GGA-PBE gives SnGe [P3m1, #156] a lattice constant a of 4.384 Å and a lattice constant c of 10.85 Å.

GGA-PBEsol predicts that GaAlNAs [P3m1, #156] has a lattice constant a of 3.567 Å and a lattice constant c of 5.984 Å.